Computed values

compound	symmetry	case	theory	remark	result
K2NiF4-type Rb2NiF4	-	-	HSE	-	theoretical gap between filled and empty levels 6.260 eV; largest spin moment on one atom 1.780 μB
Sr3CuPtO6	C2/c	-	HSE	not the ground state	theoretical gap between filled and empty levels 3.021 eV; largest spin moment on one atom 0.714 μB
Ta7NbC4	P3m1	neutral Nb interstitial, 48-atom cell	HSE	-	theoretical gap between filled and empty levels 0.000 eV
In4Al2P5As	Pmm2	Ti incorporated on the Al sublattice (site 1 of 2), 1 in 4	HSEsol	-	theoretical gap between filled and empty levels 0.919 eV; largest spin moment on one atom 0.854 μB
ZnSnSb2	I-42d	P substituting for Sb, 1 in 16	r²SCAN	-	theoretical gap between filled and empty levels 0.117 eV
Cd5Hg3Se6Te2	P1	-	GGA-PBEsol	-	theoretical gap between filled and empty levels 0.000 eV
pyrite-type PbO2	Pa-3	Ru incorporated on the Pb sublattice, 1 in 8	HSE	doubtful: the moment doesn't fit the electron count, so bands are partly filled on this k-mesh	theoretical gap between filled and empty levels 0.000 eV; net spin moment of the cell 2.25 μB; largest spin moment on one atom 1.758 μB
TaNbAsP	Pc	neutral vacant P site (next to 4 Nb and 2 Ta), 32-atom cell	optB88-vdW	-	theoretical gap between filled and empty levels 0.000 eV
Pb5SnTe6	P2/m	neutral Te on the Pb site (site 2 of 3), 24-atom cell	GGA-PBEsol	-	theoretical gap between filled and empty levels 0.000 eV
In6PAs4Sb	P3m1	neutral In vacancy (site 5 of 6), 36-atom cell	HSE	-	theoretical gap between filled and empty levels 0.000 eV
Hg7STe6	I-4m2	neutral Hg on the Te site (site 3 of 3), 28-atom cell	SCAN+rVV10	doubtful: the moment doesn't fit the electron count, so bands are partly filled on this k-mesh	theoretical gap between filled and empty levels 0.000 eV
NaCl-type SnSe	-	-	vdW-DF3-opt2	-	theoretical gap between filled and empty levels 0.078 eV